First-principles data

According to r2SCAN+rVV10, a gain peak (mostly the O-H stretch of weakly hydrogen-bonded OH bonded to Si; the higher in wavenumber of 2 such) in the infrared difference spectrum (after less before, reacting groups only, field normal to the surface, 20 cm-1 line width) of the step Zn-O-H* + HfCl4 → Zn-O-HfCl3* + HCl (earlier: ZnMe2 binds at O-H and loses Me as CH4, then H2O replaces the grafted group's Me with OH, releasing CH4) on α-cristobalite SiO2(101) slab bearing 4.9 single silanols (≡Si-OH) per square nanometer of surface (computational cell 1.6 nm² in area) (remark: not checked against measurements; the product may have lower forms) has an IR intensity increase ΔI per cell, as one line of the same peak height of 1.5 km/mol.
According to r2SCAN ΔSCF on r2SCAN+rVV10 geometries, a Cl atom (in Cl3Zr; bonded to Zr; one of 2 alike) of the adsorbed product of the step ZrCl4 → ZrCl3* + Cl* on bare (100)-oriented germanium surface with asymmetric dimers in a primitive (2×2) pattern (coverage = 0.78/nm2) (remark: its lab check passed, but had no case like this; the product may have lower forms) has a BE(Cl 2p3/2) relative to E_vac of the surface prior to adsorption (single-line experimental calibration) of 203.10 eV.
At the r2SCAN+rVV10 level, hexagonal La2O3(0001) dosed from the pristine state to 7.5 adsorbed HBr per nm² (periodic surface cell, 1.20 nm² in area) (remark: a rebuilt layer, which a real surface needn't reach; from a provisional projection) shows a bond-averaged Br-La ICOHP for added Br atoms with La coordination number 3 of -2.02 eV and an ICOBI-derived mean bond order of Br–La bonds formed by added Br having 3 La in the first coordination shell of 0.35.
According to r²SCAN, Rh (fcc) sigma-9 (114)[1-10] symmetric tilt boundary containing Zn (solute on the Rh site 1.1 Å away from the interface plane, boundary area of 1.23 nm² per solute atom) (remark: this method missed its lab check) has an impurity segregation energy with respect to the substitutional position in bulk Rh (negative = attractive) of -0.20 eV.
At the r2SCAN ΔSCF on r2SCAN+rVV10 geometries level, an O atom (bonded to S) of intact adsorbed MeSO3H on (2×2)-O_hcp/Ru(0001) at θ_O = 0.25 (coverage = 0.99/nm2) (remark: not checked against measurements; at best metastable, as a reacted form is lower) shows a core-level O 1s binding-energy shift (relative to O bonded to S in gaseous MeSO3H, 1.43 Å from its heavy neighbour, after adding the adsorbate-free surface's work function) of -1.27 eV, an initial-state part of the O 1s shift (relative to O bonded to S in gaseous MeSO3H, 1.43 Å from its heavy neighbour, after adding the adsorbate-free surface's work function) of 0.48 eV and a final-state (screening) part of the O 1s shift (relative to O bonded to S in gaseous MeSO3H, 1.43 Å from its heavy neighbour, after adding the adsorbate-free surface's work function) of -1.75 eV.
At the r2SCAN+rVV10 level, Ca and Hf co-doped wurtzite Al0.75Sc0.25N (8.33% and 8.33% of cation sites, respectively) (stress-free, single Al28Sc12Hf4Ca4N48 special quasirandom structure, collective polarization reversal through the hexagonal-BN-like intermediate) (remark: this method missed its lab check; real films switch at far lower fields) shows an intrinsic E_c from the steepest slope of the path (forward) of 11.6 MV/cm and a backward intrinsic coercive field (maximum-slope estimate from the switching path) of 10.6 MV/cm.
According to ωB97M-V/C-PCM//B3LYP-D4 with no outer waters and a literature proton hydration energy, the aqueous half-reaction [CeF2(H2O)7]²⁺ + e⁻ ⇌ [CeF2(H2O)6]⁺ + H2O (remark: the same calculation in ωB97M-V/SMD missed its lab check) has an E° vs SHE of 2.11 V.
According to HSE06+D3(BJ)//r2SCAN+rVV10, a 4-atom Bi cluster on bare wurtzite ZnO(10-10) (lowest form found, unreacted with the surface) (remark: the same calculation in r2SCAN+rVV10 missed its lab check) has an energy gain per atom on clustering of isolated adatoms (positive if clustering is favourable) of 1.00 eV, a per-atom atomization energy of the supported cluster, to free atoms and the bare surface of 2.68 eV and an energy required to break up into separate 2- and 2-atom clusters on the surface of 1.23 eV.